DFT results

Crystal & Symmetry & Method & Result \\
\hline
Pd8GaBi2 & C2/m & DFT (r2SCAN) & energy of formation -0.3 eV/atom \\
TlGdW$_2$O$_8$ & C2/c & hybrid DFT (HSE06) & calculated band gap 4.3 eV \\